crystal  symmetry  case  functional  remark  result
TiAlN₂  #141  Pt diffusion by exchange with a vacancy, ordered alloy, substitutional on the N site, paired with a N vacancy  PBEsol on r²SCAN geometries  not checked against measurements; activation energies built on it missed their lab check  in-plane migration barrier, (001) plane 3.64 eV; Em (3D), upper bound 3.78 eV; E_saddle,max (solute hops) − E_min (solute–vacancy pair) 1.52 eV
2H-aluminum nitride  -  diffusion of interstitial Zn, path: the lowest for long-range travel within one plane, charge +2  r2SCAN  not checked against measurements  migration energy ΔEm 0.80 eV
zirconium trialuminide (Al₃Zr)  #139  paired Al and Zr vacancies, D0_23 structure  r2SCAN  this method missed its lab check on diffusion in compounds; a lower path may exist  Em in the basal plane 2.23 eV; basal-plane diffusion activation energy Q, E_f + Em, stoichiometric composition at 300 °C 5.30 eV; activation energy for basal migration, measured from the lowest-lying metastable configuration on the path 2.16 eV; activation energy for migration along [001] 2.96 eV; defect formation energy plus migration barrier along the c axis, stoichiometric crystal at 300 °C 6.02 eV; c-direction migration barrier Em (reference: lowest metastable intermediate on the path) 2.62 eV
baddeleyite-type hafnium oxide  -  diffusion of interstitial Au, path: the lowest for long-range travel, charge +3  PBEsol  not checked against measurements  migration energy ΔEm 3.65 eV
4H-silicon carbide  -  diffusion of interstitial W, path: the lowest for long-range travel within one plane, charge 0  HSE06  not checked against measurements  migration energy ΔEm 3.22 eV
tantalum nitride (TaN)  #187  Cu diffusion by exchange with a vacancy, replacing tantalum, with a tantalum-site vacancy as its partner  r2SCAN  not checked against measurements; activation energies built on it missed their lab check  in-plane migration barrier, (001) plane 2.97 eV; Em (3D), upper bound 4.55 eV; E_saddle,max (solute hops) − E_min (solute–vacancy pair) 1.05 eV
niobium disilicide (NbSi₂)  #180  native Si interstitial (Siᵢ)  PBEsol  the same calculation in r2SCAN missed its lab check on diffusion in compounds  Em in the basal plane 0.46 eV; basal-plane diffusion activation energy Q, E_f + Em, stoichiometric composition at 300 °C 3.87 eV; activation energy for migration along [001] 0.46 eV; defect formation energy plus migration barrier along the c axis, stoichiometric crystal at 300 °C 3.87 eV
the Mo adatom on Al-terminated C2/m Al8Mo3(100)  -  ideal cut, lowest-energy termination, cell with β = 101°  RPBE  the same calculation in r2SCAN missed its lab check on pure metals' adatoms; its lowest form is Mo on Al's site plus Al adatom; a lower path may exist; uses lower magnetic states in which it wasn't relaxed  migration barrier across [0-10] 2.37 eV; ΔEf + ΔEm for diffusive transport perpendicular to [0-10], stoichiometric crystal at 300 °C 3.38 eV; diffusion barrier across [0-10] measured from the lowest-energy metastable state on the pathway 2.25 eV; transition-state energy relative to the unreconstructed defect for migration perpendicular to [0-10] 2.13 eV
titanium nitride (TiN)  #225  Co diffusion by exchange with a vacancy, replacing titanium, with a titanium-site vacancy as its partner  PBEsol on r²SCAN geometries  not checked against measurements; activation energies built on it missed their lab check  3D migration barrier 3.12 eV; E_saddle,max (solute hops) − E_min (solute–vacancy pair) 1.35 eV
diffusion of the Al self-interstitial along the Σ3 (112)[1-10] symmetric tilt grain boundary in CsCl-type RuAl  -  -  r2SCAN  not checked against measurements  migration barrier Em, [1-10] direction 0.41 eV; migration barrier Em, [11-1] direction 0.89 eV
cubic boron nitride  -  diffusion of interstitial Cu, path: the lowest for long-range travel, charge +1  HSE06  not checked against measurements  migration energy ΔEm 0.41 eV; activation volume for migration (positive when the barrier increases with pressure) -1.3 Å^3; slope of migration energy vs. tensile biaxial strain in the (001) plane 51 meV/%; lowest (signed) strain coefficient of the migration energy among orientations, under uniaxial tension along [110] -108 meV/%; max. dE_m/dε over orientations (uniaxial stress ∥ [110], tensile ε > 0) 159 meV/%
diffusion of the interstitial O along the Σ3 (112)[1-10] symmetric tilt grain boundary in L12 Al3Sc  -  -  RPBE  not checked against measurements  migration barrier Em, [1-10] direction 1.11 eV; migration barrier Em, [11-1] direction 1.51 eV; minimum migration barrier over directions, relative to the bulk value 0.59 eV; migration barrier in the easiest direction minus the bulk's, plus the segregation energy -0.45 eV